Calculated properties

MgY4In3 (I4/mmm), (100)-oriented surface, film 7.9 angstroms in thickness
functional: PBEsol
γ_surf: 1.07 J m-2

AlB2-type YB2, W dopant on an Y site, sublattice concentration 1/18
functional: TM
remark: doubtful: it includes the strain energy of another functional's geometry
energy of substitution: 0.35 eV

MgScNb2N4 (P2/m), neutral Sc vacancy, cell size N_atoms = 32
functional: r²SCAN-L
density of electronic states g(E) within roughly 0.4 eV on either side of the Fermi level: 0.325 states/eV per atom

ordered In0.4Ga0.6P0.6As0.4 (Cm)
functional: r2SCAN
a: 6.996 angstrom
lattice constant b: 4.040 angstrom
cell length c: 16.74 angstrom

ordered GeSe0.5Te0.5 (R3m)
functional: HSEsol
computed electronic band gap: 0.49 eV

TiTa2W5 (I4/mmm), neutral W vacancy (next to 8 W), 32-atom cell
functional: r2SCAN
density of electronic states g(E) within roughly 0.4 eV on either side of the Fermi level: 0.851 states/eV per atom

LiSnS2 (R-3m), (10-10) surface, 5.4 Å film
functional: TASK
remark: doubtful
work function: 4.73 eV

Ti3SiN2 (P6_3/mmc), neutral Ti vacancy (3-fold site), 48-atom cell, μi = μi(pure element)
functional: SevenNet-l3i5 (machine-learned potential)
defect formation energy: 3.24 eV

Hf4CrN3 (P6_3/mmc), C dopant on a N site (site 2 of 2), x_C = 5.56%
functional: PBEsol
density of electronic states g(E) within roughly 0.4 eV on either side of the Fermi level: 0.479 states/eV per atom
spin polarization near EF: 5.65 %
net spin magnetization integrated over the cell: 13.81 Bohr magnetons
largest atomic spin magnetic moment: 2.358 Bohr magnetons

Ta5Mo4Co, (110) film, about 9 Å thick, with Pt for the outermost Co
functional: r2SCAN
density of electronic states g(E) within roughly 0.2 eV on either side of the Fermi level: 0.658 states/eV per atom

Cd4ZnSe3STe (C2)
functional: PBEsol
orientationally averaged effective hole mass (harmonic average): 0.155 m_e
mixing energy relative to Cd4ZnS4Te and Cd4ZnSe4Te in the Imm2 structure: 1.937 meV per atom

Ti2Sn (I4/mmm), (001)-oriented surface, film 18.0 angstroms in thickness
functional: vdW-DF2
density of electronic states g(E) within roughly 0.2 eV on either side of the Fermi level: 1.548 states/eV per atom